Simulation summary

ThSe (Fm-3m)
functional: PBE
computed band-gap energy: 0.00 eV
experiment: band gap = 0 eV (a metal, no gap)

RbNa₂Ag₃Sb₂ (R3̄m)
functional: r²SCAN+rVV10
crystallographic density Dx: 5.32 g cm⁻³
energy relative to the most stable decomposition products: -5 meV per atom
cohesive energy: 2.63 eV atom⁻¹

Ca₂Sc₂Ru₃H₂ (I4/mmm)
functional: r2SCAN
enthalpy of formation: -0.38 eV atom⁻¹

ReMn₂Rh₃ (P4/mmm)
functional: r2SCAN
computed band-gap energy: 0.00 eV

K4Na5Lu9O18 (C2/m)
functional: PBEsol
total magnetic moment per atom: 0.00 μB per atom

Si with 5% Ge, doped with 10^16.1 cm⁻³ Al, grown at 580 °C
functional: r²SCAN
log10 of the hole concentration in cm⁻³: 16.10
acceptor ionisation energy: 0.0321 eV
supersaturation expressed as a chemical potential difference: -0.418 eV

CsLi₂F₃ (P4/mmm)
functional: r2SCAN
enthalpy of formation: -3.01 eV atom⁻¹

LiZrTe2 (P-3m1), (0001) surface
functional: r²SCAN+rVV10
surface formation energy: 0.52 J m-2